Simulation summary

[r2SCAN on HSE06 geometries] diamond cubic Si (space group Fd-3m), Ag on Si's site next to interstitial H, charge +1, spin 1/2, about C1 symmetry, nucleus: Si with 3 Si at 2.31 to 2.38 Å and 1 Ag at 2.40 Å, 4.16 Å from the atom with the most spin (remark: the isotropic part lacks core polarization): isotropic ²⁹Si hyperfine coupling a = -24.2 MHz, axial ²⁹Si hyperfine coupling b (A∥ = a + 2b) = -11.3 MHz
[HSE06 hybrid DFT] 4H-silicon carbide (space group No. 186), (B_Si–H_i) defect complex, 4H polytype, charge -1, spin 1/2, on the hexagonal site of Si, about C3v symmetry, nucleus: Si with 4 C at 1.88 to 1.91 Å, 3.09 Å from the atom with the most spin, mean of 6 alike (remark: the isotropic part lacks core polarization): isotropic ²⁹Si hyperfine coupling a = -8.85 MHz, axial ²⁹Si hyperfine coupling b (A∥ = a + 2b) = -1.68 MHz